Calculated properties

Within LDA, the (100) surface plane of PdGeBi in #12 (8.8 Å thick) is found to have an electronic density of states near the Fermi level (within about 0.2 eV) of 0.385 states/eV per atom.

The (110) surface plane of Sc<sub>3</sub>Ir<sub>2</sub>Cu in #123 (6.7 Å thick) was studied in r²SCAN, where its electronic density of states near the Fermi level (within about 0.2 eV) equals 0.593 states/eV per atom.

Within HSE06, the (110) surface of Ti2TaGe in P4/mmm (9.4 Å film) is found to have an electronic density of states near the Fermi level (within about 0.2 eV) of 0.620 states/eV per atom.

Within PBEsol, the (11-20) surface plane of V<sub>4</sub>C<sub>2</sub>PS in #187 (4.6 Å thick) is found to have an electronic density of states near the Fermi level (within about 0.2 eV) of 0.711 states/eV per atom.

Within r²SCAN+rVV10, Ti4Ir2Co in R-3m is found to have an electronic density of states near the Fermi level (within about 0.2 eV) of 0.672 states/eV per atom, a spin polarization near the Fermi level of 31.64 % and a largest local magnetic moment (spin contribution) of 1.441 μB.

Mg<sub>4</sub>Rh<sub>2</sub>SnGe in #187 was studied in HSE06, where its electronic density of states near the Fermi level (within about 0.2 eV) equals 0.281 states/eV per atom.

The (010) surface plane of ScZrCoSi<sub>2</sub> in #12 (7.7 Å thick) was studied in HSEsol, where its electronic density of states near the Fermi level (within about 0.2 eV) equals 0.471 states/eV per atom.

Y<sub>2</sub>PtTe in #166 was studied in HSE06, where its electronic density of states near the Fermi level (within about 0.2 eV) equals 0.465 states/eV per atom and its average Fermi velocity equals 3.687 10⁵ m/s.

Mg<sub>4</sub>IrRh<sub>3</sub> in #166 was studied in HSE06, where its electronic density of states near the Fermi level (within about 0.2 eV) equals 0.375 states/eV per atom.

The (110) surface plane of LaAgZn<sub>2</sub> in #225 (4.8 Å thick) was studied in r²SCAN, where its electronic density of states near the Fermi level (within about 0.2 eV) equals 0.550 states/eV per atom.

Within PBEsol, a (100) film of Pd8Au3 (about 8 Å thick ({510} on the underlying cubic axes)) is found to have an electronic density of states near the Fermi level (within about 0.2 eV) of 1.557 states/eV per atom.

The (110) surface of YZrCo2 in P4/mmm (9.0 Å film) was studied in r²SCAN, where its electronic density of states near the Fermi level (within about 0.2 eV) equals 0.783 states/eV per atom.

Within HSE06, the (100) surface plane of TiTaNbMo<sub>6</sub> in #42 (9.1 Å thick) (remark: doubtful) is found to have an electronic density of states near the Fermi level (within about 0.2 eV) of 0.670 states/eV per atom.

The (11-20) surface plane of CoAgCu<sub>5</sub> in #160 (3.9 Å thick) was studied in r²SCAN, where its electronic density of states near the Fermi level (within about 0.2 eV) equals 0.322 states/eV per atom, its spin polarization near the Fermi level equals -22.46 % and its largest local magnetic moment (spin contribution) equals 2.119 μB.

V<sub>3</sub>B<sub>2</sub> in #127 was studied in PBEsol, where its electronic density of states near the Fermi level (within about 0.2 eV) equals 0.365 states/eV per atom.

Within WC, the (101) surface plane of TaNb<sub>4</sub>Mn<sub>5</sub> in #123 (11.9 Å thick) is found to have an electronic density of states near the Fermi level (within about 0.2 eV) of 0.826 states/eV per atom.